First-principles data

## Y-Co-In compound YCo<sub>2</sub>In [Pmma]
PBEsol+DMFT results
maximum dynamically screened moment of a d shell in the paramagnetic state: 0.722 μ_B
largest instantaneous d-electron local moment: 1.564 μ_B
m*/m<sub>band</sub>: 1.983

## Co-Ni-Al compound CoNi<sub>3</sub>Al<sub>3</sub> [Imm2], (110) slab, 10.5 Å film
PBEsol+DMFT results
maximum dynamically screened moment of a d shell in the paramagnetic state: 0.812 μ_B
largest instantaneous d-electron local moment: 1.563 μ_B
m*/m<sub>band</sub>: 1.864